DFT results

Calculations on Sn2HfTiO6 [Fm-3m] with DFT-LDA yield a directionally averaged hole effective mass (harmonic mean) of 0.352 mₑ. Calculations on a two-dimensional structure of AgSbBr4 with AM05 (remark: doubtful) yield a directionally averaged hole effective mass (harmonic mean) of 1.149 mₑ.